compound	symmetry	case	functional	remark	surface formation energy [J m-2]
Bi3Se3O	P6_3/m, no. 176	(0001) slab, 6.0 Å slab	DFT-PBEsol	-	0.3
filled Re3B-type V3PN	-	(110) slab, 8.8 Å slab	PET-MAD-S 1.6 (machine-learned potential)	-	2.3
Mo2CoNi	I4/mmm, no. 139	(100) slab, 5.5 Å slab	DFT (LDA)	doubtful: it includes the strain energy of another functional's geometry	3.3
HgZn2S3	P2_1, no. 4	(110) slab, 11.4 Å slab	DFT-PBEsol	-	0.3
Y2Ga2Se	R-3m, no. 166	(11-20) slab, 6.1 Å slab	SevenNet-0 (machine-learned potential)	-	0.9
Mg3Ge2	P43212	(100) surface, 5.3 Å film	DFT-HSE06	doubtful: it includes the strain energy of another functional's geometry	0.7
EuHg	Pm-3m, no. 221	(110) slab, 10.7 Å slab	DFT-r2SCAN	-	0.7
Pt2ZnGe2	P-3m1	(10-10) surface, 11.2 Å film	DFT-r2SCAN	-	1.1
Sr2Nb2O7	C2/m	(110) surface, 5.6 Å film	HSE03	doubtful: it includes the strain energy of another functional's geometry	0.6
Pb2SnS2Se	P-3m1, no. 164	(10-10) slab, 10.9 Å slab	r2SCAN+rVV10	doubtful: it includes the strain energy of another functional's geometry	0.5
FeB-type zirconium monogermanide	-	(110) slab, 5.1 Å slab	PET-OMat-S (machine-learned potential)	-	1.3
Mn2FeB2	P4/mbm, no. 127	(101) slab, 6.4 Å slab	MACE-MPA-0 (machine-learned potential)	-	3.2